| Crystal | Space group | Method | Superconducting temperature at other mu star (0.10) [K] | Superconducting temperature at other mu star (0.16) [K] |
|---|---|---|---|---|
| MgNi$_3$B$_2$ | P6$_4$22 | r²SCAN | 0.00 | 0.00 |